{"formula": "amorphous SiO2 with 4.1 OH per nm²", "case": "tricarbonyl(trimethylenemethane)ruthenium adsorbed on a full inhibitor layer of butylphosphonic acid (bound by BuPO3H2 + OH* → PC4H10O3* + H2O; 3.4 per nm²), less one molecule per cell,, 1.45 nm² cell, gas at 10 Pa", "xc": "transition-state theory on ωB97M-V//r2SCAN+rVV10", "remark": "not checked against measurements; one patch of a glass that a learned potential made; the slab has a lower form; with estimated vibrations", "log10 of the equilibrium fractional coverage by the intact molecule at 250 °C, ignoring reactions": -6.7}